DFT results

Q: What does r²SCAN+rVV10 give for the reaction Hf(NMe2)4 → C8H23HfN4* + H* (by C-H scission; Hf(NMe2)4 = tetrakis(dimethylamido)hafnium) at a full inhibitor layer of (dimethylamino)trimethylsilane (bound by SiMe3(NMe2) → SiC5H14N* + ½ H2; 2.0 per nm²) on clean W(110) (supercell area of 1.48 nm²) (remark: not checked against measurements; the inhibitors move aside, over an unknown barrier)?
A: The adsorbed-product state energy with respect to the isolated reactants is -0.45 eV.

Task: estimate the r²SCAN+rVV10//rev-vdW-DF2 result for the dissociation of adsorbed CH₂NH into adsorbed CH₂N and H on the Al/Sc-terminated Al₃Sc(111) surface (remark: not checked against measurements).
Answer: ΔE of reaction with adsorbates at infinite separation 0.15 eV

Task: estimate the rev-vdW-DF2 result for the RuCl₂ + H → RuCl + HCl reaction with all species adsorbed on Ru(0001) (remark: this method puts whole depositions too far uphill).
Answer: ΔE of reaction with adsorbates at infinite separation 1.69 eV

Q: What does r²SCAN+rVV10 give for the reaction C2H2(g) → C2H2* (addition to dangling bonds; one C atom bonds to each site) at two neighbouring top atoms (bare Si and bare Si) on 4H-SiC(0001) that is otherwise covered with H (surface supercell of 0.98 nm²) (remark: not checked against measurements; its electronic state is in doubt)?
A: The energy of the product relative to the separated reactants is -4.37 eV.

Task: estimate the rev-vdW-DF2//r²SCAN+rVV10 result for the etch step (*Si)SiH3 → *SiH + SiH2(g) (SiH2 leaving) on Si(111), with one H on each top Si atom (1.15 nm² cell) (remark: r2SCAN+rVV10 missed its lab check on desorption; a structure isn't fully relaxed).
Answer: reaction energy including product desorption 2.77 eV

Q: What does PBE0-D3(BJ) on r²SCAN+rVV10 geometries give for the reaction Si-O + H2 → Si-H + H-O of one molecule with one Si-O bond in a-Si₂N₂O (for one 1.63 Å Si–O bond selected for low transition-state energy, attacked Si coordinated by 3 O and 1 N, leaving O by 2 Si, Si–O–Si angle 120°) (remark: the same calculation in r2SCAN+rVV10 missed its lab check on reaction energies; a learned potential made the glass; the attacked bond doesn't fully break)?
A: The reaction energy ΔE referenced to the isolated molecule and the bare glass, negative if favorable is 0.24 eV.

Task: estimate the rev-vdW-DF2 result for the reaction HBr* → Br* + H* on Mo(321) (remark: not checked against measurements).
Answer: ΔE of reaction with adsorbates at infinite separation -2.73 eV

Task: estimate the r²SCAN+rVV10 result for the reaction TiBr4 → TiBr3* + Br* on clean Cu(111) (supercell area of 0.88 nm²) (remark: not checked against measurements).
Answer: adsorbed-product state energy with respect to the isolated reactants -1.98 eV

Q: What does rev-vdW-DF2 give for the reaction SiN(C(CH3)(NCH3))(CH3)* → Me-amd* + Si* on Sc/Si-terminated ScSi(010) (axes c < a < b) (Me-amd: N,N'-dimethylacetamidinate) (remark: not checked against measurements; the program warned about an electronic state)?
A: The ΔE of reaction with adsorbates at infinite separation is -1.08 eV.

Task: estimate the r²SCAN+rVV10 result for the reaction Hf(NMe2)4 → HfC8H24N4(H)* (in which the surface's O-H bond parts, with what it took from the surface in brackets; Hf(NMe2)4 = tetrakis(dimethylamido)hafnium) at a full inhibitor layer of 3-hexyne (bound by hexyne + H* → C6H11*; 2.5 per nm²), less one molecule per cell, on amorphous HfO₂ with 6.7 OH per 100 Å² of surface (supercell area of 1.19 nm²) (remark: not checked against measurements; one patch of a glass that a learned potential made).
Answer: adsorbed-product state energy with respect to the isolated reactants -1.70 eV

Q: What does rev-vdW-DF2 give for surface decomposition of C₂H₆* to C₂H₅* + H* on the Al termination of RuAl(100) (remark: not checked against measurements)?
A: The ΔE of reaction with adsorbates at infinite separation is 0.05 eV.

Q: What does rev-vdW-DF2 give for the reaction Ru(chd)(CO)* → Ru(CO)* + chd* on Ru/Si-terminated CsCl-type RuSi(110) (chd: 1,3-cyclohexadiene) (remark: this method puts whole depositions too far uphill)?
A: The ΔE of reaction with adsorbates at infinite separation is 0.97 eV.